Simulation summary

RPBE//rev-vdW-DF2 run on CH3CH2I* on cod-precovered Ru(0001) (1.3 cod/nm²), 1.59 nm² cell, cod: 1,5-cyclooctadiene (remark: the same calculation in rev-vdW-DF2 missed its lab check on clean surfaces; the clean surface's cell may differ in width) finished: weakening of adsorption relative to the clean surface (positive if weaker) = 0.27 eV
optB88-vdW//rev-vdW-DF2 run on SiCl4 adsorbed on Si-terminated tetragonal MoSi2(112) precovered with 3.6 (Cp) per nm², periodic surface cell of 1.65 square nanometres (remark: the same calculation in rev-vdW-DF2 missed its lab check on clean surfaces; the search may have missed a lower arrangement of the layer; the clean surface's cell may differ in width) finished: weakening of adsorption relative to the clean surface (positive if weaker) = 0.00 eV
RPBE//rev-vdW-DF2 run on Mo(N(CH3)2)4 adsorbed on Zn-precovered Mo(110) (14.3 Zn/nm²), periodic surface cell of 1.75 square nanometres (remark: the same calculation in rev-vdW-DF2 missed its lab check on clean surfaces; an adsorbed state may be short-lived; it binds differently on the clean surface) finished: weakening of adsorption relative to the clean surface (positive if weaker) = 0.35 eV
optB88-vdW//rev-vdW-DF2 run on Ir(cod)Cp adsorbed on Ir(111) precovered with 5.6 NH per nm², 1.61 nm² cell, cod: 1,5-cyclooctadiene (remark: the same calculation in rev-vdW-DF2 missed its lab check on clean surfaces; the layer has a lower arrangement that the search missed; the search may have missed a lower arrangement of the layer; it binds differently on the clean surface) finished: weakening of adsorption relative to the clean surface (positive if weaker) = 0.05 eV
RPBE//rev-vdW-DF2 run on N2H4 adsorbate on the Rh(111) slab with a pre-existing adlayer of 1.9 Cp rings/nm², periodic surface cell of 1.57 square nanometres (remark: the same calculation in rev-vdW-DF2 missed its lab check on clean surfaces; the clean surface's cell may differ in width) finished: weakening of adsorption relative to the clean surface (positive if weaker) = 0.21 eV
RPBE//rev-vdW-DF2 run on Co(acac)2 adsorbed on Si-terminated CoSi2(111) precovered with 2.7 acac per nm², 1.49 nm² cell, acac: acetylacetonate (remark: the same calculation in rev-vdW-DF2 missed its lab check on clean surfaces; an adsorbed state may be short-lived; the search may have missed a lower arrangement of the layer; it binds differently on the clean surface) finished: weakening of adsorption relative to the clean surface (positive if weaker) = -0.44 eV
r2SCAN+rVV10//rev-vdW-DF2 run on Ni(CO)4 on Ni-terminated δ-Ni2Si(100) (b < a < c setting) with 13.4 Si nm⁻² preadsorbed, periodic surface cell of 1.05 square nanometres (remark: the same calculation in rev-vdW-DF2 missed its lab check on clean surfaces; the surface itself rearranges; an adsorbed state may be short-lived; it may split as it lands) finished: weakening of adsorption relative to the clean surface (positive if weaker) = 0.77 eV